Computed values

Compound & Space group & Case & Functional & Result \\
\hline
CoNiSi2 & P21 & +3% uniaxial strain along [001] & GGA-PBE & unit-cell edge length a 4.416 Å; lattice parameter b 4.424 Å; unit-cell parameter c 4.602 Å; mass per unit volume 6.420 g/cm^3; avg. NN distance r$_{NN}$ 2.341 Å; smallest first-neighbour distance of nickel 2.354 Å \\
SnGeSi$_{2}$O$_{8}$ & P3m1, No. 156 & - & GGA-PBEsol & unit-cell edge length a 5.563 Å; unit-cell parameter c 9.209 Å; mass per unit volume 2.526 g/cm^3; avg. NN distance r$_{NN}$ 1.653 Å \\
CdMn4S5 & R-3m & -0.75% biaxial strain in the (0001) plane & GGA-PBEsol & unit-cell edge length a 3.524 Å; unit-cell parameter c 44.59 Å; mass per unit volume 5.115 g/cm^3; avg. NN distance r$_{NN}$ 2.494 Å; smallest first-neighbour distance of manganese 2.456 Å; distance from manganese to the furthest atom in its first coordination sphere 2.491 Å \\
Hf2FeIr5B2 & P4/mbm & - & GGA-PBE & unit-cell edge length a 9.130 Å; unit-cell parameter c 3.286 Å \\
LiZnF$_{3}$ & Cmcm, No. 63 & at 4 GPa & GGA-PBE & unit-cell edge length a 2.909 Å; lattice parameter b 9.461 Å; unit-cell parameter c 7.374 Å; mass per unit volume 4.232 g/cm^3; avg. NN distance r$_{NN}$ 2.008 Å; smallest first-neighbour distance of fluorine 1.975 Å \\
HfZrSe$_{4}$ & - & two-dimensional structure, -1.5% uniaxial strain along a shortest lattice vector & GGA-PBEsol & unit-cell edge length a 3.677 Å; lattice parameter b 6.461 Å; avg. NN distance r$_{NN}$ 2.656 Å; out-of-plane distance between the outermost atoms 3.173 Å; smallest first-neighbour distance of hafnium 2.653 Å; distance from hafnium to the furthest atom in its first coordination sphere 2.658 Å \\
TiMo2ReS8 & Pmm2 & -0.5% biaxial strain in the (010) plane & PBE+D3(BJ) & unit-cell edge length a 3.170 Å; lattice parameter b 11.68 Å; unit-cell parameter c 5.496 Å; mass per unit volume 5.572 g/cm^3; avg. NN distance r$_{NN}$ 2.388 Å; smallest first-neighbour distance of rhenium 2.383 Å \\
Sc$_{2}$Ge$_{2}$Te$_{5}$ & P$\bar{3}$m1, No. 164 & +4.5% biaxial strain in the (0001) plane & rev-vdW-DF2 & unit-cell edge length a 4.356 Å; unit-cell parameter c 16.49 Å; mass per unit volume 5.352 g/cm^3; avg. NN distance r$_{NN}$ 2.961 Å; smallest first-neighbour distance of tellurium 2.879 Å; distance from tellurium to the furthest atom in its first coordination sphere 3.114 Å \\